r2SCAN gives Pb₃MnNb₂O₉ (Cm, No. 8) a maximum local spin moment of 4.510 μ_B.